Ra3Cm2MoO9 (No. 164) was studied in DFT (r2SCAN), where its nearest neighbours (Mo–O) equals 1.93 Å, its nearest neighbours (Cm–O) equals 2.22 Å and its nearest neighbours (Ra–O) equals 3.04 Å.

Within DFT (r2SCAN), AcPuN3 (No. 12) is found to have a nearest neighbours (Pu–N) of 1.91 Å and a nearest neighbours (Ac–N) of 2.69 Å.

V3Fe5 (Im-3m) was studied in DFT (r2SCAN), where its nearest neighbours (Fe–Fe) equals 2.51 Å and its nearest neighbours (V–Fe) equals 2.51 Å.

Within DFT (r2SCAN), cadmium(II) oxide (CdO) (No. 194) is found to have a nearest neighbours (Cd–O) of 2.23 Å.

Ti2Ni2Sn (No. 136) was studied in DFT (r2SCAN), where its nearest neighbours (Ni–Ni) equals 2.45 Å, its nearest neighbours (Ti–Ni) equals 2.51 Å and its nearest neighbours (Ni–Sn) equals 2.68 Å.

Within r²SCAN+rVV10, Rb5Te2Cl2 (No. 64) is found to have a nearest neighbours (Rb–Cl) of 3.33 Å and a nearest neighbours (Te–Te) of 3.38 Å.

Y4ScS5 (No. 139) was studied in DFT (r2SCAN), where its nearest neighbours (Sc–S) equals 2.64 Å and its nearest neighbours (Y–S) equals 2.70 Å.

Within r²SCAN+rVV10, LiAuBr2 (No. 166) is found to have a nearest neighbours (Au–Br) of 2.41 Å and a nearest neighbours (Li–Br) of 2.66 Å.

Within r²SCAN+rVV10, Mg3SnSe4 (I-42m) is found to have a nearest neighbours (Mg–Se) of 2.56 Å and a nearest neighbours (Sn–Se) of 2.89 Å.

Zr2Ru5InSi2 (No. 127) was studied in DFT (r2SCAN), where its nearest neighbours (Ru–Si) equals 2.33 Å, its nearest neighbours (Ru–In) equals 2.74 Å and its nearest neighbours (Zr–Si) equals 2.77 Å.

Within r²SCAN+U, Sr3Fe2AmO8 (No. 1) is found to have a nearest neighbours (Fe–O) of 1.91 Å, a nearest neighbours (Am–O) of 2.11 Å and a nearest neighbours (Sr–O) of 2.42 Å.

FrCuPaSe3 (Cmcm) was studied in r²SCAN+rVV10, where its nearest neighbours (Cu–Se) equals 2.44 Å, its nearest neighbours (Pa–Se) equals 2.84 Å and its nearest neighbours (Fr–Se) equals 3.65 Å.

Within DFT (r2SCAN), AgZn3 (Imm2) is found to have a nearest neighbours (Ag–Zn) of 2.70 Å and a nearest neighbours (Zn–Zn) of 2.70 Å.

Within DFT (r2SCAN), Hf5PtZn4 (No. 123) is found to have a nearest neighbours (Hf–Zn) of 2.83 Å and a nearest neighbours (Hf–Pt) of 2.84 Å.

Within r²SCAN+rVV10, In2S5 (No. 15) is found to have a nearest neighbours (S–S) of 2.05 Å and a nearest neighbours (In–S) of 2.43 Å.

Within DFT (r2SCAN), SrGa3Al4 (No. 123) is found to have a nearest neighbours (Ga–Ga) of 2.53 Å, a nearest neighbours (Ga–Al) of 2.62 Å and a nearest neighbours (Sr–Ga) of 3.42 Å.

Within r²SCAN+rVV10, C14H14Au2Cl2FeO2 (No. 2) is found to have a nearest neighbours (H–C) of 1.08 Å, a nearest neighbours (C–O) of 1.30 Å, a nearest neighbours (C–C) of 1.41 Å, a nearest neighbours (Au–C) of 1.96 Å, a nearest neighbours (Fe–C) of 2.01 Å and a nearest neighbours (Au–Cl) of 2.30 Å.

Within DFT (r2SCAN), Pt2AuGe4 (No. 166) is found to have a nearest neighbours (Pt–Ge) of 2.51 Å and a nearest neighbours (Pt–Au) of 2.72 Å.

Within r²SCAN+U, Ac2ZnCoO6 (No. 225) is found to have a nearest neighbours (Co–O) of 1.89 Å, a nearest neighbours (Zn–O) of 2.03 Å and a nearest neighbours (Ac–O) of 2.77 Å.

Within r²SCAN+U, TlFeW2O8 (P-3m1) is found to have a nearest neighbours (W–O) of 1.74 Å, a nearest neighbours (Fe–O) of 2.00 Å and a nearest neighbours (Tl–O) of 2.97 Å.

Within DFT (r2SCAN), La3RuRh (No. 14) is found to have a nearest neighbours (La–Ru) of 2.72 Å and a nearest neighbours (La–Rh) of 2.92 Å.

C5H5ClN2 (No. 14) was studied in r²SCAN+rVV10, where its nearest neighbours (H–N) equals 1.01 Å, its nearest neighbours (C–H) equals 1.08 Å, its nearest neighbours (C–N) equals 1.34 Å, its nearest neighbours (C–C) equals 1.37 Å and its nearest neighbours (C–Cl) equals 1.73 Å.

Within DFT (r2SCAN), MgNiSn4 (No. 140) is found to have a nearest neighbours (Ni–Sn) of 2.78 Å and a nearest neighbours (Mg–Sn) of 3.06 Å.

Rb2AcScS4 (No. 10) was studied in r²SCAN+rVV10, where its nearest neighbours (Sc–S) equals 2.64 Å, its nearest neighbours (Ac–S) equals 2.94 Å and its nearest neighbours (Rb–S) equals 3.24 Å.